Crystal, Space group, Case, Theory, Remark, log₁₀ c_v for 50% Br trapping at 100 °C (c_v in vacancies per host atom), log₁₀ c_v for 50% Br trapping at 400 °C (c_v in vacancies per host atom), log₁₀ c_v for 50% Br trapping at 800 °C (c_v in vacancies per host atom)
gold dialuminide, #225, Br bound to the Al vacancy, r2SCAN+rVV10 on rescaled r2SCAN geometries, "not checked against measurements; the lowest interstitial has a host atom off its site, which may take a high barrier to reach; in the undisturbed crystal it would dissolve less, bind to vacancies much more strongly and perhaps move faster", -35.2, -19.4, -12.0
ruthenium monoaluminide, #221, Br bound to the Al vacancy, r2SCAN+rVV10 on rescaled r2SCAN geometries, "not checked against measurements; the small cell strains the interstitial, raising its energy; the lone vacancy reconstructs, with one Ru atom moved from its own site to a site of Al", -90.5, -50.0, -31.2
molybdenum mononitride, #62, Br bound to the Mo vacancy, RPBE on rescaled r2SCAN geometries, "not checked against measurements; the small cell strains the interstitial, raising its energy; the small cell strains the trapped impurity, raising its energy", -31.7, -17.7, -11.2
vanadium disilicide, #180, Br bound to the V vacancy, r2SCAN+rVV10 on rescaled r2SCAN geometries, "not checked against measurements; the lowest interstitial has a host atom off its site, which may take a high barrier to reach; in the undisturbed crystal it would dissolve less, bind to vacancies much more strongly and perhaps move faster", -55.2, -30.8, -19.5